DFT results

N$_\text{O}$–V$_\text{Al}$ in rhombohedral perovskite AlLaO$_{3}$ was studied in r2SCAN meta-GGA (remark: N_O–v_Al(+5) may not be converged; the host may rearrange around N_O–v_Al(+4)), where its (5+/4+) charge transition level above the VBM equals -0.09 eV.
Within HSE06 hybrid DFT, Li$_\text{Mg}$ in tetragonal Sn$_{2}$BeMgAs$_{4}$ [I-4, tetragonal] (remark: further charges may be stable) is found to have a (0/-) charge transition level above the VBM of 0.04 eV and a (0/-) charge transition level below the CBM of 1.23 eV.
H$_\text{i}$ in monoclinic TiCu$_{2}$Se$_{3}$ [C2/m, monoclinic] was studied in HSE06 hybrid DFT, where its (+/0) charge transition level above the VBM equals 0.55 eV, its (+/0) charge transition level below the CBM equals 0.29 eV, its (0/-) charge transition level above the VBM equals 0.84 eV and its (0/-) charge transition level below the CBM equals 0.00 eV.
B$_\text{i}$ in beta-SnB$_{4}$O$_{7}$ was studied in HSE06 hybrid DFT (remark: further charges may be stable), where its (3+/2+) charge transition level above the VBM equals 2.91 eV, its (3+/2+) charge transition level below the CBM equals 1.89 eV, its (2+/+) charge transition level above the VBM equals 3.31 eV and its (2+/+) charge transition level below the CBM equals 1.49 eV.
Within HSE06 hybrid DFT, N$_\text{Ge}$ in hexagonal-diamond Ge (remark: further charges may be stable) is found to have a (0/-) charge transition level above the VBM of 0.19 eV and a (0/-) charge transition level below the CBM of 0.20 eV.
N$_\text{i}$ in tetragonal Ca$_{3}$BN$_{3}$ [P4/mmm, tetragonal] was studied in r2SCAN with HSE06 band edges, where its (-/3-) charge transition level above the VBM equals 1.03 eV and its (-/3-) charge transition level below the CBM equals 0.30 eV.
Within DD-RSH-CAM, O$_\text{Sb}$ in hexagonal antiperovskite Ba$_{3}$SbN [P6$_{3}$/mmc, hexagonal] is found to have a (+/0) charge transition level above the VBM of 0.76 eV and a (+/0) charge transition level below the CBM of 0.73 eV.
Within DD-RSH-CAM, Pb on Bi's site in Bi2TeS2 [R3m] (site 3a at 0 0 0.21) is found to have a (3+/-) charge transition level above the VBM of 0.23 eV and a (3+/-) charge transition level below the CBM of 0.85 eV.
Within r2SCAN with HSE06 band edges, S$_\text{F}$ in orthorhombic PtF$_{4}$ [Fdd2, orthorhombic] (crystallographic site 16b, atomic coordinates (0.12, 0.09, 0.26)) is found to have a (0/-) charge transition level above the VBM of 3.06 eV and a (0/-) charge transition level below the CBM of 0.37 eV.
V$_\text{Zr}$ in Zr$_{2}$La$_{2}$O$_{7}$ pyrochlore was studied in r2SCAN with HSE06 band edges, where its (4+/3+) charge transition level above the VBM equals 0.94 eV, its (4+/3+) charge transition level below the CBM equals 4.67 eV, its (3+/+) charge transition level above the VBM equals 1.28 eV and its (3+/+) charge transition level below the CBM equals 4.33 eV.
Within r2SCAN with HSE06 band edges, Fe on Nb's site in Sr2GaNbO6 [I4/m] (remark: further charges may be stable) is found to have a (-/2-) charge transition level above the VBM of 2.21 eV and a (-/2-) charge transition level below the CBM of 2.75 eV.
Within r2SCAN with HSE06 band edges, Y$_\text{i}$ in rhombohedral YOF is found to have a (2+/+) charge transition level above the VBM of 4.61 eV, a (2+/+) charge transition level below the CBM of 2.04 eV, a (+/0) charge transition level above the VBM of 5.68 eV and a (+/0) charge transition level below the CBM of 0.96 eV.